Simulation summary

When BaO8SrW2 (space group I-4m2) is calculated with PET-OMAD-S (machine-learned potential), the frequency of the lowest Γ-point optical mode (negative values denote imaginary frequencies) is 50.59 cm-1.